crystal, method, remark, "distance from the Ti atom to its nearest neighbour, Mo (charge -1) [Å]", Bader charge of the Ti atom (charge -1) [e], "distance from the Ti atom to its nearest neighbour, Mo (charge -2) [Å]", Bader charge of the Ti atom (charge -2) [e]
Ti interstitial inside the layer of free-standing monolayer 2H-MoTe2, DFT-HSE06, "such sites, shapes and spins missed their lab check", 2.59, 1.33, 2.64, 1.34